{"compound": "PtPd12Bi3", "space_group": "P4/mmm", "system": "neutral Pd vacancy (site 1 of 5), 32-atom cell, from the pure elements", "method": "DFT (PBEsol)", "formation energy [eV]": 1.70}
{"compound": "CrRh2Co", "space_group": "I4/mmm", "system": "neutral Rh-on-Cr antisite, 32-atom cell, from the pure elements", "method": "SevenNet-0 (machine-learned potential)", "formation energy [eV]": 0.20}